We ran HISS on KUF6(11-20) surface (R-3, #148) (slab thickness = 11.5 Å) and found that its electron affinity is 4.71 eV.
We ran DFT-HSE06 on a two-dimensional crystal of InSbS4 (P2/m, #10) (3-layer-thick film) and found that its electron affinity is 5.80 eV.
We ran MS2 on Na3NbSe4(001) surface (I-43m, #217) (slab thickness = 18.4 Å) and found that its electron affinity is 4.30 eV.
We ran mTASK on the (111) surface of ceria (CeO2) (Fm-3m) (9.3 Å film) and found that its electron affinity is 3.64 eV. In experiments on CeO2 (Fm-3m), the electron affinity is 4 eV (from conduction band minimum versus vacuum).
We ran HISS on a (110)-oriented slab of CdZnS2 (approximately 10 Å in thickness, {21-30}-oriented in the parent hexagonal frame, selenium in place of the outermost sulfur) and found that its electron affinity is 3.70 eV.
When PbSn2Se2Te(11-20) surface (P3m1, #156) (slab thickness = 6.5 Å) is calculated with HISS+SOC, the electron affinity is 4.00 eV.
We ran DFT-PBEsol on SrTe3(100) surface (P-421m, #113) (slab thickness = 7.8 Å) and found that its electron affinity is 4.14 eV.
When InGaPAs(100) surface (Pmm2, #25) (slab thickness = 10.1 Å) is calculated with DFT-PBEsol, the electron affinity is 4.26 eV.